Calculated properties

Crystal, Space group, Method, Remark, Result
WN(10-12) on top of Gd3GaO6(110), -, r2SCAN+rVV10, -, shortest nearest-neighbor distance across the interface 1.86 Å; interface dipole potential 1.60 eV
V3GaC2, P63/mmc, DFT-r2SCAN, -, formation enthalpy -0.60 eV per atom
IrSi on InGaAs2(001), -, r2SCAN with HSE06 band edges, this method failed a lab check: a barrier's change between two contacts on one III–V crystal; this method failed a lab check: a barrier's change between two nitrides or other such compounds on Si or Ge, electron injection barrier 0.00417 eV; hole injection barrier 0.515 eV
ilmenite-type CaSnO3(0001)/hexagonal MoTe2(0001) heterostructure, -, r2SCAN+rVV10 with HSE06 band edges, -, band offset VBM(CaSnO3) − VBM(MoTe2) -0.389 eV; band offset CBM(CaSnO3) − CBM(MoTe2) 3.21 eV